Calculated properties

Ni$_{3}$Pt$_{2}$Rh$_{3}$Fe$_{8}$ [Amm2] was studied in SevenNet-0 (machine-learned potential) (remark: doubtful: it relaxed to a cell whose proportions differ from the given one's by over 8%), where its shear modulus (Hill average) equals 34.88 GPa, its Young's modulus (Hill average) equals 97.10 GPa, its Poisson's ratio (Hill average) equals 0.392, its longitudinal speed of sound in a polycrystal equals 4.293 km/s, its transverse speed of sound in a polycrystal equals 1.810 km/s and its elastic Debye temperature equals 259.9 K.

Al$_{4}$Ga$_{2}$AuLa [P4/mmm] was studied in MACE-MPA-0 (machine-learned potential), where its shear modulus (Hill average) equals 45.62 GPa, its Young's modulus (Hill average) equals 116.9 GPa, its elastic constant C11 equals 142.7 GPa, its elastic constant C12 equals 46.31 GPa, its elastic constant C13 equals 73.32 GPa and its elastic constant C33 equals 135.1 GPa.

Within SevenNet-0 (machine-learned potential), SrBF$_{5}$ [Pmn2$_{1}$] is found to have a shear modulus (Hill average) of 14.38 GPa, a Young's modulus (Hill average) of 39.11 GPa, a Poisson's ratio (Hill average) of 0.360, a longitudinal speed of sound in a polycrystal of 4.262 km/s, a transverse speed of sound in a polycrystal of 1.994 km/s and an elastic Debye temperature of 286.6 K.

Zn$_{4}$PdSc$_{5}$ [P4/mmm] was studied in PET-OMAD-S (machine-learned potential), where its shear modulus (Hill average) equals 41.40 GPa, its Young's modulus (Hill average) equals 106.2 GPa, its elastic constant C11 equals 113.8 GPa, its elastic constant C12 equals 66.58 GPa, its elastic constant C13 equals 65.48 GPa and its elastic constant C33 equals 111.0 GPa.

Within PET-MAD-S 1.6 (machine-learned potential), WO$_{2}$ (tungsten dioxide) [Fm$\bar{3}$m] is found to have a shear modulus (Hill average) of 173.1 GPa, a Young's modulus (Hill average) of 432.5 GPa, an energy relative to the rutile structure of 442.8 meV/atom and a Poisson's ratio (Hill average) of 0.250.

YS$_{2}$ (yttrium disulfide) [P2$_{1}$/c] was studied in PBEsol, where its shear modulus (Hill average) equals 51.51 GPa, its Young's modulus (Hill average) equals 129.7 GPa, its Poisson's ratio (Hill average) equals 0.259, its longitudinal speed of sound in a polycrystal equals 6.012 km/s, its transverse speed of sound in a polycrystal equals 3.427 km/s and its elastic Debye temperature equals 422.6 K.

Within PET-MAD-S 1.6 (machine-learned potential), GaAl$_{3}$N$_{3}$P [P1] is found to have a shear modulus (Hill average) of 88.10 GPa, a Young's modulus (Hill average) of 222.9 GPa, a highest zone-centre vibration of the computed cell of 729.2 cm⁻¹, an energy relative to the Pm order of -20.87 meV/atom, a Poisson's ratio (Hill average) of 0.265 and a Vickers hardness (empirical estimate) of 13.30 GPa.

Within r²SCAN+D3(BJ), NS$_{2}$ [P$\bar{1}$] (at a pressure of 4.5 GPa) is found to have a shear modulus (Hill average) of 27.67 GPa, a Young's modulus (Hill average) of 71.38 GPa and a Poisson's ratio (Hill average) of 0.290.

Within MACE-MPA-0 (machine-learned potential), Co$_{7}$Mo [P$\bar{6}$m2] is found to have a shear modulus (Hill average) of 99.70 GPa, a Young's modulus (Hill average) of 258.0 GPa, an elastic constant C11 of 349.9 GPa, an elastic constant C12 of 147.2 GPa, an elastic constant C13 of 120.1 GPa and an elastic constant C33 of 401.9 GPa.

Mo$_{2}$Ta$_{2}$Nb$_{3}$ [R$\bar{3}$m] (fixed Nb$_{3}$Ru$_{2}$Mo$_{2}$ cell) was studied in PET-OMAD-S (machine-learned potential), where its shear modulus (Hill average) equals 63.84 GPa, its Young's modulus (Hill average) equals 176.5 GPa, its elastic constant C11 equals 332.2 GPa, its elastic constant C12 equals 209.7 GPa, its elastic constant C13 equals 213.1 GPa and its elastic constant C33 equals 315.9 GPa.

GaHgCdCuS$_{4}$ [I$\bar{4}$] was studied in PET-OMAD-S (machine-learned potential), where its shear modulus (Hill average) equals 22.87 GPa, its Young's modulus (Hill average) equals 61.77 GPa, its elastic constant C11 equals 84.48 GPa, its elastic constant C12 equals 58.08 GPa, its elastic constant C13 equals 60.78 GPa and its elastic constant C33 equals 91.95 GPa.

CoPt$_{3}$Fe$_{4}$ [C2/m] was studied in PET-OMat-S (machine-learned potential), where its shear modulus (Hill average) equals 65.00 GPa, its Young's modulus (Hill average) equals 171.2 GPa, its Poisson's ratio (Hill average) equals 0.317, its longitudinal speed of sound in a polycrystal equals 4.235 km/s, its transverse speed of sound in a polycrystal equals 2.194 km/s and its elastic Debye temperature equals 308.3 K.